Calculated properties

formula; space group; method; formation energy [eV per atom]
DyRh4Pb; No. 216; r2SCAN; -0.43